## orthorhombic FeP2 (101) grown on tetragonal InGaAs2 (001) [zincblende (100)]
r2SCAN+rVV10 results
work of separation: 1.73 J/m²
shortest distance across: 2.30 Å
interface dipole: 0.678 eV

## Fd-3m Si(111) on P63/mmc K3P(10-10)
r2SCAN+rVV10 results
work of separation: 1.18 J/m²
shortest distance across: 2.27 Å
interface dipole: 2.93 eV

## hexagonal YSi2 (11-20) grown on rhombohedral CuGaO2 (01-12)
r2SCAN+rVV10 results
remark: this method failed a lab check: work of separation
work of separation: 0.859 J/m²

## orthorhombic Cu3Sn (100) grown on cubic Cu (110)
r2SCAN+rVV10 results
work of separation: 2.81 J/m²
shortest distance across: 2.34 Å
contact potential: 0.163 eV

## P63/mmc Ti2AlC(0001) on I222 Ag2BaSnSe4(010)
r2SCAN+rVV10 results
remark: this method failed a lab check: work of separation
work of separation: 2.84 J/m²

## orthorhombic V2B3 (010) grown on cubic HfN (100)
r2SCAN+rVV10 results
work of separation: 2.78 J/m²
shortest distance across: 2.20 Å
contact potential: 1.95 eV

## LaScO3 (001) with a Ru (0001) overlayer
r2SCAN+rVV10 results
remark: this method failed a lab check: a work of adhesion's change between two substrates
work of separation: 1.74 J/m²
work of adhesion (at most twice the metal's surface energy): 1.74 J/m²
contact angle: 118 degrees

## cubic LaNi2 (110) grown on orthorhombic CaTiO3 (100)
r2SCAN+rVV10 results
remark: this method failed a lab check: work of separation
work of separation: 1.61 J/m²

## Ce(001) on ZrO2-ended BaZrO3(001) (cubic perovskite structure)
r2SCAN+rVV10 results
remark: this method failed a lab check: a work of adhesion's change between two substrates
work of separation: 1.53 J/m²
work of adhesion (at most twice the metal's surface energy): 1.53 J/m²
contact angle: 87.2 degrees

## hexagonal Zr (0001) grown on cubic MgCu2 (111)
r2SCAN+rVV10 results
work of separation: 3.47 J/m²
shortest distance across: 2.56 Å
contact potential: -0.109 eV

## cubic Li2AgSb (100) grown on cubic PbSe (100)
r2SCAN+rVV10 results
work of separation: 0.674 J/m²
shortest distance across: 2.47 Å
interface dipole: -0.546 eV

## cubic NbC (100) grown on cubic Cu (111), lattice match 2
r2SCAN+rVV10 results
work of separation: 2.29 J/m²
shortest distance across: 2.04 Å
contact potential: -1.31 eV

## cubic Li (100) grown on cubic Sr3SnO (100), lattice match 3
r2SCAN+rVV10 results
work of separation: 1.11 J/m²
shortest distance across: 2.77 Å
contact potential: -0.225 eV

## P42/mnm TaO2(100) on Fm-3m Cu(111)
r2SCAN+rVV10 results
work of separation: 1.09 J/m²
shortest distance across: 2.04 Å
contact potential: -0.620 eV

## Fm-3m Pt(111) on Fd-3m YIr2(111)
r2SCAN+rVV10 results
work of separation: 4.70 J/m²
shortest distance across: 2.65 Å
contact potential: 1.96 eV

## orthorhombic PtF4 (100) grown on hexagonal MoSe2 (0001), lattice match 2
r2SCAN+rVV10 results
work of separation: 0.548 J/m²
shortest distance across: 2.78 Å
interface dipole: 4.06 eV

## cubic Ag (111) grown on monoclinic Nb2O5 (100)
r2SCAN+rVV10 results
remark: this method failed a lab check: work of separation
work of separation: 0.700 J/m²

## P6222 TaGe2(10-11) on P63/mmc Ru(10-11)
r2SCAN+rVV10 results
work of separation: 4.58 J/m²
shortest distance across: 2.41 Å
contact potential: -0.494 eV

## cubic Nb3Ge (110) grown on cubic Bi12SiO20 (110)
r2SCAN+rVV10 results
remark: this method failed a lab check: work of separation
work of separation: 3.26 J/m²

## Fm-3m Pt(110) on Pm-3m CuAu3(110), fit 3
r2SCAN+rVV10 results
work of separation: 4.09 J/m²
shortest distance across: 2.62 Å
contact potential: 0.675 eV

## tetragonal BaCu2O2 (001) grown on cubic SrO (100)
r2SCAN+rVV10 results
work of separation: 1.01 J/m²
shortest distance across: 1.80 Å
interface dipole: 1.09 eV

## Fd-3m ZrMo2(110) on Pnna SnWO4(010)
r2SCAN+rVV10 results
remark: this method failed a lab check: work of separation
work of separation: 2.29 J/m²

## trigonal CaMg2Sb2 (0001) grown on trigonal CaMg2As2 (10-11)
r2SCAN+rVV10 results
work of separation: 0.882 J/m²
shortest distance across: 2.52 Å
interface dipole: 0.629 eV

## tetragonal BaMoO4 (001) grown on rhombohedral NaYS2 (10-14)
r2SCAN+rVV10 results
work of separation: 0.872 J/m²
shortest distance across: 2.31 Å
interface dipole: -0.481 eV

## R-3m GeSb2Te4(0001) on Fm-3m MgO(100)
r2SCAN+rVV10 results
work of separation: 0.324 J/m²
shortest distance across: 3.41 Å
interface dipole: 0.127 eV

## orthorhombic YSi (010) grown on orthorhombic YGe (010), lattice match 3
r2SCAN+rVV10 results
work of separation: 2.42 J/m²
shortest distance across: 2.94 Å
contact potential: -0.118 eV

## tetragonal YSi2 (001) grown on tetragonal AlInAs2 (100) [zincblende (110)]
r2SCAN+rVV10 results
remark: this method failed a lab check: work of separation
work of separation: 1.02 J/m²

## tetragonal ZnSnP2 (100) grown on cubic BaSnO3 (100), lattice match 2
r2SCAN+rVV10 results
work of separation: 0.803 J/m²
shortest distance across: 1.67 Å
interface dipole: 0.565 eV

## cubic Ni (111) grown on cubic Co (111)
r2SCAN+rVV10 results
work of separation: 5.12 J/m²
shortest distance across: 2.45 Å
contact potential: -0.269 eV

## P4/nmm HfSiS(001) on Fm-3m Cu(110), fit 4
r2SCAN+rVV10 results
work of separation: 1.45 J/m²
shortest distance across: 2.19 Å
contact potential: 0.134 eV

## orthorhombic Bi2TeO6 (110) grown on trigonal Mg4Ta2O9 (0001)
r2SCAN+rVV10 results
work of separation: 1.53 J/m²
shortest distance across: 1.91 Å
interface dipole: 0.999 eV

## tetragonal Ga2Te5 (100) grown on rhombohedral GaGeTe (0001)
r2SCAN+rVV10 results
work of separation: 0.184 J/m²
shortest distance across: 3.83 Å
interface dipole: 0.0624 eV